Calculated properties

## the reaction Al(Cp)* → Al* + (Cp)* on Al-terminated Al3Ti(110)
rev-vdW-DF2 results
remark: this method missed its lab check
activation energy (E_a) relative to the adsorbed reactant state: 0.79 eV
energy of the activated complex relative to the reactant in the gas phase: -1.15 eV

## the reaction CHCHC(CHC)CHC* → CCHCCHC* + C2H2* on Ni(111)
r²SCAN+rVV10//rev-vdW-DF2 results
remark: the same calculation in rev-vdW-DF2 missed its lab check
activation energy (E_a) relative to the adsorbed reactant state: 0.99 eV

## reaction SiN(CH3)2* → N(CH3)2* + Si* on Si-terminated HfSi(210) (axes b < c < a)
RPBE//rev-vdW-DF2 results
activation energy (E_a) relative to the adsorbed reactant state: 0.76 eV

## reaction AlCpCl* → AlCl* + (Cp)* on Al/Sc-terminated Al3Sc(111)
RPBE//rev-vdW-DF2 results
activation energy (E_a) relative to the adsorbed reactant state: 0.33 eV

## SiF2N(CH3)2* → SiFN(CH3)2* + F* on the Si-terminated C54-TiSi2(111) surface
optB88-vdW//rev-vdW-DF2 results
remark: the same calculation in rev-vdW-DF2 missed its lab check
activation energy (E_a) relative to the adsorbed reactant state: 0.84 eV

## reaction Al(N(CH3)2)3Br* → Al(N(CH3)2)2Br* + N(CH3)2* on Al-terminated γ-TiAl(110)
rev-vdW-DF2 results
remark: this method missed its lab check
activation energy (E_a) relative to the adsorbed reactant state: 0.58 eV

## the reaction BHBr* → BH* + Br* on W(110)
r²SCAN+rVV10//rev-vdW-DF2 results
remark: the same calculation in rev-vdW-DF2 missed its lab check
activation energy (E_a) relative to the adsorbed reactant state: 0.17 eV

## elementary step CH3NHCH2* + * → CH3NHCH* + H* on Mo(110)
optB88-vdW//rev-vdW-DF2 results
remark: the same calculation in rev-vdW-DF2 missed its lab check
activation energy (E_a) relative to the adsorbed reactant state: 0.60 eV

## surface reaction Ir(PF3)2(a) → Ir(PF3)(a) + PF3(a) over Si-terminated IrSi(011) (axes b < a < c)
optB88-vdW//rev-vdW-DF2 results
remark: the same calculation in rev-vdW-DF2 missed its lab check
activation energy (E_a) relative to the adsorbed reactant state: 1.19 eV

## reaction Cu(iPr-amd)* → Cu(CH3CH(CH3)NC(CH3)NC(CH3)CH3)* + H* on Cu(111), iPr-amd: N,N'-diisopropylacetamidinate
r²SCAN+rVV10//rev-vdW-DF2 results
remark: the same calculation in rev-vdW-DF2 missed its lab check
activation energy (E_a) relative to the adsorbed reactant state: 0.82 eV
energy of the activated complex relative to the reactant in the gas phase: -2.75 eV

## the reaction CH3CHCH2* → CH3CCH2* + H* on Ni-terminated δ-Ni2Si(100) (axes b < a < c)
optB88-vdW//rev-vdW-DF2 results
remark: the same calculation in rev-vdW-DF2 missed its lab check
activation energy (E_a) relative to the adsorbed reactant state: 1.07 eV
energy of the activated complex relative to the reactant in the gas phase: -0.30 eV

## elementary step Rh(C2H5)F3* → Rh(C2H5)F2* + F* at the Al/Rh-terminated (110) surface of RhAl
optB88-vdW//rev-vdW-DF2 results
remark: the same calculation in rev-vdW-DF2 missed its lab check
activation energy (E_a) relative to the adsorbed reactant state: 0.33 eV

## cyclo[CCCHCHCH](ads) → CHCHCHCC(ads) on the Al-terminated (110) surface of Al3Ta
rev-vdW-DF2 results
remark: this method missed its lab check
activation energy (E_a) relative to the adsorbed reactant state: 1.46 eV

## Rh(C2H4)–acac bond cleavage in Rh(C2H4)(acac)*, leaving Rh(C2H4)* and acac*, on Rh(211), acac: acetylacetonate
r²SCAN+rVV10//rev-vdW-DF2 results
remark: the same calculation in rev-vdW-DF2 missed its lab check; the slab's lower magnetic state isn't used
activation energy (E_a) relative to the adsorbed reactant state: 0.33 eV

## SiHI2* → SiI2* + H* on the Si-terminated NiSi2(111) surface
optB88-vdW//rev-vdW-DF2 results
remark: the same calculation in rev-vdW-DF2 missed its lab check; a reactant or product has no intact minimum
activation energy (E_a) relative to the adsorbed reactant state: 0.70 eV

## the reaction CFC(O)O* → CC(O)O* + F* on Ru(0001)
rev-vdW-DF2 results
remark: this method missed its lab check
activation energy (E_a) relative to the adsorbed reactant state: 0.32 eV